Bi₂FeAlO₆ (space group R3, rhombohedral), Ru atom occupying a Fe lattice site, 1 in 4 by PBEsol (remark: not the ground state) → net spin magnetic moment per cell 16 μB, maximum site-projected spin moment 3.901 μB
InGa2AlO6 (space group R3), neutral Ga vacancy (site 1 of 2), 40-atom cell by AM05 → net spin magnetic moment per cell 3 μB, maximum site-projected spin moment 0.414 μB
spinel cadmium indate (space group Fd3̄m, cubic), neutral In monovacancy, 28-atom cell by PBE → net spin magnetic moment per cell 3 μB, maximum site-projected spin moment 0.374 μB
icosahedral boron arsenide (B₆As), Se atom occupying an As lattice site, 1 in 4 by PBE (remark: doubtful) → net spin magnetic moment per cell 0.220 μB, maximum site-projected spin moment 0.066 μB
LiSr3SbO6 (space group R-3c), neutral Li-on-Sr antisite, 44-atom cell by optB88-vdW → net spin magnetic moment per cell 1 μB, maximum site-projected spin moment 0.068 μB
CaMnAsBi (space group I4̄m2, tetragonal), Fe atom occupying a Mn lattice site, under +3% of biaxial strain in the (001) plane (on the ordered crystal's own axes), 1 in 10 by r2SCAN+rVV10 (remark: doubtful) → net spin magnetic moment per cell 0.447 μB, maximum site-projected spin moment 4.020 μB
In₂AlSb₂As (space group P3m1, trigonal), neutral Sb monovacancy (next to 4 In), 24-atom cell by PBEsol+D3(BJ) (remark: doubtful: the moment doesn't fit the electron count, so bands are partly filled on this k-mesh) → net spin magnetic moment per cell 0.664 μB, maximum site-projected spin moment 0.039 μB
cadmium hafnate (space group Cm, monoclinic), neutral Hf monovacancy (7-fold site), 30-atom cell by PBE (remark: doubtful) → net spin magnetic moment per cell 2 μB, maximum site-projected spin moment 0.409 μB
ordered W₀.₅Mo₀.₅O₂ (space group P6̄m2, hexagonal), Bi atom occupying a W lattice site, 1 in 4 by PBE+D3(BJ) (remark: doubtful) → net spin magnetic moment per cell 0.318 μB, maximum site-projected spin moment 0.032 μB
AlGaP2Se8 (space group C2), Cl substituting for Se (site 3 of 4), 12.5% Cl by PBEsol → net spin magnetic moment per cell 1 μB, maximum site-projected spin moment 0.135 μB
Ge₂SiN₄ (space group R3m, rhombohedral), Cr atom occupying a Ge lattice site (4-fold site), 1 in 8 by PBEsol → net spin magnetic moment per cell 1.999 μB, maximum site-projected spin moment 1.807 μB
Cd₃Zn₃S₄Se₂ (space group P3m1, trigonal), neutral Zn monovacancy (site 3 of 3), 36-atom cell by PBEsol (remark: doubtful: the moment doesn't fit the electron count, so bands are partly filled on this k-mesh) → net spin magnetic moment per cell 1.111 μB, maximum site-projected spin moment 0.189 μB
Sc₂MgO₄ (space group Fd3̄m, cubic), neutral Sc monovacancy, 28-atom cell by r²SCAN → net spin magnetic moment per cell 3 μB, maximum site-projected spin moment 0.439 μB
cubic diamond (carbon), neutral H interstitial, 54-atom cell by r²SCAN (remark: doubtful) → net spin magnetic moment per cell 1 μB
silver tantalate (space group R3̄c, rhombohedral), Ti atom occupying a Ta lattice site, 1 in 8 by PBEsol (remark: doubtful: the moment doesn't fit the electron count, so bands are partly filled on this k-mesh) → net spin magnetic moment per cell 0.563 μB, maximum site-projected spin moment 0.035 μB
bismuth telluroiodide, Si atom occupying a Bi lattice site in a sheet, under +0.75% of biaxial strain in its plane, 8.33% Si by PBE → net spin magnetic moment per cell 1 μB, maximum site-projected spin moment 0.184 μB